First-principles data

When the reaction Ru(dmbd)(CO)3(g) + 6 HCOOH(g) → Ru(s) + 15 CO(g) + 11 H2(g) (dmbd: 2,3-dimethylbutadiene) is calculated with r2SCAN+rVV10//rev-vdW-DF2 (remark: this method missed its lab check, putting depositions too far uphill), the E_elec(products) − E_elec(reactants) is 19.89 eV, the ΔG_rxn (200 °C, each gas at 1 bar) is 4.42 eV, the ΔG_rxn (300 °C, each gas at 1 bar) is 1.81 eV and the ΔG_rxn (400 °C, each gas at 1 bar) is -0.80 eV.

When MoBr4 (g) + 2 CH3CH2OH (g) = Mo (s) + 2 CH3CHO (g) + 4 HBr (g) is calculated with r2SCAN+rVV10//rev-vdW-DF2 (remark: this method missed its lab check, putting depositions too far uphill), the E_elec(products) − E_elec(reactants) is 3.28 eV, the ΔG_rxn (200 °C, each gas at 1 bar) is 0.82 eV, the ΔG_rxn (300 °C, each gas at 1 bar) is 0.42 eV and the ΔG_rxn (400 °C, each gas at 1 bar) is 0.02 eV.

We ran optB88-vdW//rev-vdW-DF2 on the reaction 3/2 Zn(C2H5)2(g) + 1/2 [RhCl3]2(g) → Rh(s) + 3/2 ZnCl2(g) + 3/2 C2H4(g) + 3/2 C2H6(g) (remark: this method missed its lab check, putting depositions too far uphill) and found that its E_elec(products) − E_elec(reactants) is -3.83 eV, its ΔG_rxn (200 °C, each gas at 1 bar) is -5.32 eV, its ΔG_rxn (300 °C, each gas at 1 bar) is -5.61 eV and its ΔG_rxn (400 °C, each gas at 1 bar) is -5.90 eV.

When the reaction Ir(acac)(CO)2(g) + 19/2 O3(g) → Ir(s) + 3 CO2(g) + 4 CO(g) + 19/2 O2(g) + 7/2 H2O(g) (acac: acetylacetonate) is calculated with optB88-vdW//rev-vdW-DF2 (remark: this method missed its lab check, putting depositions too far uphill), the E_elec(products) − E_elec(reactants) is -28.78 eV, the ΔG_rxn (200 °C, each gas at 1 bar) is -35.58 eV, the ΔG_rxn (300 °C, each gas at 1 bar) is -36.97 eV and the ΔG_rxn (400 °C, each gas at 1 bar) is -38.33 eV.